Al5 Ni1 [P4/mmm] | PBE | N(E) within ~0.2 eV of EF: 0.394 states/eV per atom | orientationally averaged unscreened plasma frequency: 7.761 eV | bare in-plane plasma frequency ωp,ab: 8.434 eV | Drude plasma energy ħω_p along the c axis: 6.198 eV | ⟨ρλ⟩ (orientational average): 8.057 10⁻¹⁶ Ω m² | basal-plane ρλ: 7.099 10⁻¹⁶ Ω m²
Mo1 O6 W1 [Imma], [010]–[001] shear strain: +3.6% | PET-OMAD-S (machine-learned potential) | strain energy per atom: 2.875 meV/atom | shear stress component: 1.829 GPa
FeB-type titanium monosilicide [Pnma], ε_[010] = +0.5%, uniaxial | PET-OMat-S (machine-learned potential) | strain energy per atom: 0.203 meV/atom | σ (uniaxial, tension positive): 0.923 GPa
Ga3Al3As5Sb [P3m1], +3% biaxial strain in the (10-10) plane | SevenNet-l3i5 (machine-learned potential) | mean atomic volume: 25.7 A^3/atom
Hf2 S3 Se3 Ti1, 2D slab, strained +3% along both in-plane axes | rev-vdW-DF2 | strain energy per atom: 18.73 meV/atom | average in-plane stress σ2D (+ tensile, − compressive): 2.476 N/m
Mo1 Nb1 Se3 Te1 [P3m1] | MACE-MPA-0 (machine-learned potential) (remark: doubtful: it includes the strain energy of another functional's geometry) | heat of formation: -0.62 eV per atom
wurtzite magnesium telluride | HSE06@PBE | calculated direct band gap: 3.280 eV [experimental value: band gap 3.49 eV (β, wurtzite, direct)]
Hf1 O6 Sn1 Sr2 [I4/m], at a pressure of 6 GPa | PBE | calculated direct band gap: 4.294 eV
trirutile Cr2WO6 [P4_2/mnm] | PBE+U | heat of formation: -2.31 eV per atom
Ag2 Sc1 [I4/mmm], ε_[110] = +1%, uniaxial | PBE | cell length a: 3.584 angstrom | lattice parameter c: 8.941 angstrom | crystal density: 7.537 g cm⁻³ | mean nearest-neighbour (NN) spacing: 2.927 angstrom | shortest Ag–neighbor distance in the first coordination shell: 2.927 angstrom | largest Ag–ligand distance in the first coordination shell: 2.985 angstrom [experimental value: unstrained Ag2 Sc1 (MoSi2 type, I4/mmm): a = 3.519, c = 8.992 Å]
Al3 As5 In2 [R3m] | PET-OMat-S (machine-learned potential) (remark: without LO-TO splitting) | ω_max(Γ): 360 cm-1
Cd1 Na2 Pb1 [F-43m] | r2SCAN+SOC | heat of formation: -0.25 eV per atom